* Ta4FeC2 (Cmcm): DFT-r2SCAN abs(m_spin) on Fe (SOC) 1.70 Bohr magnetons, net μ_spin (SOC) 1.47 μB per formula unit
* CsKPuCl6 (P-31c): r2SCAN+rVV10 abs(m_spin) on Pu (SOC) 3.67 Bohr magnetons, net μ_spin (SOC) 3.86 μB per formula unit
* TaCoIrAl (F-43m): DFT-r2SCAN abs(m_spin) on Co (SOC) 1.71 Bohr magnetons, abs(m_spin) on Ir (SOC) 0.22 Bohr magnetons, net μ_spin (SOC) 1.99 μB per formula unit
* FrPu2F8 (C2/m): DFT-r2SCAN abs(m_spin) on Pu (SOC) 3.86 Bohr magnetons, net μ_spin (SOC) 8.69 μB per formula unit
* Li2ScUS4 (P2/m): DFT-r2SCAN abs(m_spin) on U (SOC) 2.22 Bohr magnetons, net μ_spin (SOC) 2.87 μB per formula unit
* Rb2AuPuO6 (I4/mmm): DFT-r2SCAN abs(m_spin) on Pu (SOC) 0.92 Bohr magnetons
* Rb3Np3TiS8 (R-3m): r2SCAN+rVV10 abs(m_spin) on Np (SOC) 3.33 Bohr magnetons
* Cs2PaMo3O12 (R-3m): DFT-r2SCAN abs(m_spin) on Mo (SOC) 0.17 Bohr magnetons, net μ_spin (SOC) 0.94 μB per formula unit